DFT results

## Hf$_3$Ti$_2$Sb$_3$ (P6$_3$/mcm), neutral antisite hafnium on the titanium sublattice, relative to the pure elements, supercell of 32 atoms
rev-vdW-DF2 results
remark: doubtful: it includes the strain energy of another functional's geometry
formation enthalpy: 0.38 eV

## CaMg$_8$Y$_3$ (P3m1), neutral missing yttrium atom (next to 12 Mg and 4 Y), relative to the pure elements, supercell of 36 atoms
GGA-PBEsol results
formation enthalpy: 1.95 eV

## KTaO3 (C2/m), neutral O vacancy (site 2 of 3), 30-atom cell, from the pure elements
GGA-PBEsol results
formation enthalpy: 6.68 eV

## NbPt$_6$Sn (P4/mmm), neutral antisite platinum on the niobium sublattice, relative to the pure elements, supercell of 32 atoms
PET-MAD-S 1.6 (machine-learned potential) results
formation enthalpy: 2.16 eV

## YTlSeTe (R3m), neutral missing yttrium atom, relative to the pure elements, supercell of 28 atoms
r²SCAN results
formation enthalpy: 7.21 eV

## Ca$_3$AuAl$_3$Ge$_2$ (P31m), neutral antisite germanium on the calcium sublattice, relative to the pure elements, supercell of 27 atoms
HSE results
remark: doubtful: it includes the strain energy of another functional's geometry
formation enthalpy: 2.51 eV

## MgVRuCo (F$\bar{4}$3m), neutral antisite magnesium on the cobalt sublattice, relative to the pure elements, supercell of 32 atoms
HSE results
remark: doubtful: it includes the strain energy of another functional's geometry
formation enthalpy: 1.26 eV

## La$_6$YSe$_8$ (I4/mmm), neutral missing selenium atom (6-fold site), relative to the pure elements, supercell of 30 atoms
r²SCAN results
formation enthalpy: 5.01 eV

## WMo$_2$Ru$_5$ (Fmm2), neutral antisite ruthenium on the tungsten sublattice, relative to the pure elements, supercell of 32 atoms
MS2 results
remark: doubtful: it includes the strain energy of another functional's geometry
formation enthalpy: 0.39 eV

## In$_3$Sn (Pm$\bar{3}$m), neutral missing indium atom, supercell of 32 atoms, under indium-rich conditions
HSE results
remark: doubtful: it includes the strain energy of another functional's geometry
formation enthalpy: 0.23 eV

## Ni$_4$GeSi (P4mm), neutral missing silicon atom, relative to the pure elements, supercell of 24 atoms
rSCAN results
remark: doubtful: it includes the strain energy of another functional's geometry
formation enthalpy: 3.18 eV

## TlPO$_3$ (P2$_1$/c), neutral missing oxygen atom (site 3 of 3), relative to the pure elements, supercell of 40 atoms
HSE results
formation enthalpy: 3.78 eV

## Pd$_5$Cu$_2$Sb (C2/m), neutral missing palladium atom (next to 8 Pd and 4 Sb), relative to the pure elements, supercell of 32 atoms
r2SCAN+SOC results
remark: doubtful: it includes the strain energy of another functional's geometry
formation enthalpy: 0.55 eV

## Ba2SiS4 (P21/m), neutral Si vacancy, 28-atom cell, from the pure elements
WC results
remark: doubtful: it includes the strain energy of another functional's geometry
formation enthalpy: 4.52 eV

## ZrMo2Se4Te2, neutral Mo vacancy (next to 5 Se and 1 Te) in a sheet, 27-atom cell, from the pure elements
MACE-MPA-0 (machine-learned potential) results
formation enthalpy: 2.92 eV

## AgCu$_2$Zn$_3$ (P4/mmm), neutral antisite silver on the zinc sublattice (14-fold site), relative to the pure elements, supercell of 24 atoms
GGA-PBEsol results
formation enthalpy: 0.47 eV

## Nb$_2$W$_3$Mo$_2$ (R$\bar{3}$m), neutral antisite tungsten on the niobium sublattice, relative to the pure elements, supercell of 28 atoms
r²SCAN results
formation enthalpy: 0.26 eV

## Y$_3$GaN (Pm$\bar{3}$m), neutral missing gallium atom, relative to the pure elements, supercell of 40 atoms
revTPSS results
remark: doubtful: it includes the strain energy of another functional's geometry
formation enthalpy: 4.41 eV

## SiSn (Fmmm), neutral hydrogen at an interstitial site, supercell of 32 atoms, under tin-rich conditions
DFT-LDA results
remark: doubtful: it includes the strain energy of another functional's geometry
formation enthalpy: 0.34 eV

## UNiO$_4$ (Imma), neutral missing nickel atom, relative to the pure elements, supercell of 24 atoms
HSE results
remark: doubtful: it includes the strain energy of another functional's geometry
formation enthalpy: 6.70 eV

## Ca$_2$Co$_4$Ge$_3$P (P4mm), neutral missing cobalt atom (next to 4 Ge), relative to the pure elements, supercell of 40 atoms
MACE-MPA-0 (machine-learned potential) results
formation enthalpy: 0.83 eV

## CoAgAl2 (Fm-3m), neutral Co-on-Ag antisite, 32-atom cell, from the pure elements
mBEEF results
remark: doubtful: it includes the strain energy of another functional's geometry
formation enthalpy: -1.43 eV

## Ta$_6$Ru$_7$ (R$\bar{3}$m), neutral missing ruthenium atom (6-fold site), supercell of 52 atoms, under tantalum-rich conditions
PET-OMAD-S (machine-learned potential) results
formation enthalpy: 1.79 eV

## Li$_2$PdSb (F$\bar{4}$3m), neutral missing palladium atom, relative to the pure elements, supercell of 32 atoms
GGA-PBEsol results
formation enthalpy: 1.48 eV

## Sc$_3$ZnAl$_3$Ge$_2$ (P31m), neutral scandium self-interstitial, relative to the pure elements, supercell of 27 atoms
HSE results
remark: doubtful: it includes the strain energy of another functional's geometry
formation enthalpy: 3.75 eV

## Mg$_3$CuAl$_3$Ge$_2$ (P31m), neutral antisite germanium on the magnesium sublattice, relative to the pure elements, supercell of 27 atoms
HSE results
remark: doubtful: it includes the strain energy of another functional's geometry
formation enthalpy: 1.13 eV

## K$_3$CrO$_8$ (I$\bar{4}$2m), neutral lithium at an interstitial site, relative to the pure elements, supercell of 24 atoms
OFR2 results
remark: doubtful: it includes the strain energy of another functional's geometry
formation enthalpy: -0.65 eV

## Rb$_2$TeBr$_4$I$_2$ (I4/m), neutral antisite tellurium on the iodine sublattice, relative to the pure elements, supercell of 36 atoms
GGA-PBEsol results
formation enthalpy: 2.10 eV

## MgSc$_6$HfO$_{12}$ (C2), neutral antisite hafnium on the scandium sublattice (site 2 of 4), relative to the pure elements, supercell of 40 atoms
DFT-LDA results
remark: doubtful: it includes the strain energy of another functional's geometry
formation enthalpy: 1.35 eV

## La$_2$Rh$_3$Ge (R$\bar{3}$m), neutral missing rhodium atom, relative to the pure elements, supercell of 24 atoms
GGA-PBEsol results
formation enthalpy: 2.01 eV

## V2CoGa (P4/mmm), neutral Ga vacancy, 32-atom cell, from the pure elements
SOGGA11 results
formation enthalpy: 2.62 eV

## PtCuAl$_6$ (P4/mmm), neutral missing copper atom, relative to the pure elements, supercell of 32 atoms
DFT-LDA results
remark: doubtful: it includes the strain energy of another functional's geometry
formation enthalpy: 0.46 eV